Task: estimate the r2SCAN result for rhombohedral Sc$_{2}$ZrC$_{2}$ (R$\bar{3}$m, No. 166).
Answer: formation energy per atom -0.74 eV/atom

Q: What does r2SCAN+rVV10 give for CdI2-type TiTe$_{2}$?
A: The formation energy per atom is -0.83 eV/atom.
As measured, TiTe2 (P-3m1) has a formation enthalpy of -50.9 kcal/mol.

Q: What does r2SCANh give for Ca16Sn15SbO48 (P-1)?
A: The formation energy per atom is -2.47 eV/atom.

Task: estimate the r2SCAN result for tetragonal La$_{4}$Al$_{2}$O (I4/mmm, No. 139).
Answer: formation energy per atom -1.05 eV/atom

Task: estimate the r2SCAN+rVV10 result for cubic Ba$_{4}$GeAs$_{4}$ (P$\bar{4}$3n, No. 218).
Answer: formation energy per atom -1.21 eV/atom

Q: What does r2SCAN give for tetragonal Bi$_{2}$O$_{2}$Te (I4/mmm, No. 139)?
A: The formation energy per atom is -0.95 eV/atom.

Q: What does r2SCAN+U give for triclinic Sr$_{16}$Cu$_{7}$MoO$_{28}$ (P1, No. 1)?
A: The formation energy per atom is -2.32 eV/atom.

Task: estimate the revTPSS result for monoclinic HfZr$_{5}$C$_{6}$ (C2/m, No. 12).
Answer: formation energy per atom -1.00 eV/atom

Q: What does r2SCAN give for orthorhombic Ti$_{2}$PdCu$_{2}$ (Immm, No. 71)?
A: The formation energy per atom is -0.25 eV/atom.

Task: estimate the r2SCAN result for triclinic Ag$_{24}$CoSb$_{7}$O$_{32}$ (P1, No. 1).
Answer: formation energy per atom -0.73 eV/atom

Task: estimate the HSE06 result for AgAlTeS (Cc).
Answer: formation energy per atom -0.67 eV/atom

Q: What does r2SCAN give for monoclinic RbZn$_{4}$(BO$_{3}$)$_{3}$ (P2/c, No. 13)?
A: The formation energy per atom is -2.14 eV/atom.

Task: estimate the r2SCAN+rVV10 result for La2FeC (Immm).
Answer: formation energy per atom -0.14 eV/atom

Task: estimate the r2SCAN+rVV10 result for trigonal ordered Mg$_{0.2}$Zn$_{0.8}$O (P3m1, No. 156).
Answer: formation energy per atom -1.91 eV/atom

Task: estimate the r2SCAN result for YAuAl (Pnma).
Answer: formation energy per atom -0.88 eV/atom

Q: What does r2SCAN+rVV10 give for orthorhombic Li$_{4}$MgAl (Immm, No. 71)?
A: The formation energy per atom is -0.08 eV/atom.

Task: estimate the r2SCAN result for L10 MnPd (P4/mmm).
Answer: formation energy per atom -0.55 eV/atom

Task: estimate the r2SCAN result for tetragonal Pt$_{7}$InSi$_{2}$ (I4/mmm, No. 139).
Answer: formation energy per atom -0.66 eV/atom

Task: estimate the OFR2 result for rhombohedral Fe$_{5}$Co$_{2}$ (R$\bar{3}$m, No. 166).
Answer: formation energy per atom -0.08 eV/atom

Task: estimate the r2SCAN result for monoclinic Hf$_{2}$CoPd (C2/m, No. 12).
Answer: formation energy per atom -0.53 eV/atom

Q: What does r2SCAN give for monoclinic Ti$_{6}$CN$_{2}$ (C2/m, No. 12)?
A: The formation energy per atom is -1.20 eV/atom.

Task: estimate the r2SCANh result for monoclinic Ba$_{7}$CdSn$_{12}$O$_{32}$ (Cm, No. 8).
Answer: formation energy per atom -2.18 eV/atom

Task: estimate the r2SCAN+U result for Ca₂CoMoO₆ (calcium cobalt molybdenum oxide) (P2₁/c, #14).
Answer: formation energy per atom -2.50 eV/atom

Q: What does r2SCAN give for orthorhombic Tm$_{5}$Pt$_{4}$ (Pnma, No. 62)?
A: The formation energy per atom is -1.33 eV/atom.

Task: estimate the r2SCAN result for tetragonal Cs$_{2}$K$_{2}$Au (P4/mmm, No. 123).
Answer: formation energy per atom -0.13 eV/atom

Q: What does r2SCAN give for MnNi4Zn3 (P4/mmm)?
A: The formation energy per atom is -0.25 eV/atom.

Task: estimate the r2SCAN+D4 result for Nb2CS2 (R-3m).
Answer: formation energy per atom -1.05 eV/atom

Task: estimate the HSE06 result for tetragonal Cu$_{4}$ZrS$_{4}$ (I$\bar{4}$2m, No. 121).
Answer: formation energy per atom -0.76 eV/atom

Task: estimate the r2SCAN+rVV10 result for rhombohedral La$_{6}$SbBr$_{8}$ (R$\bar{3}$, No. 148).
Answer: formation energy per atom -1.83 eV/atom

Task: estimate the r2SCAN result for orthorhombic Mg$_{4}$NiPb (Immm, No. 71).
Answer: formation energy per atom -0.12 eV/atom

Task: estimate the r2SCAN+rVV10 result for In16Nb15ReO48 (R3).
Answer: formation energy per atom -2.25 eV/atom

Q: What does r2SCAN give for Sr3MgZn7 (Cmcm)?
A: The formation energy per atom is -0.20 eV/atom.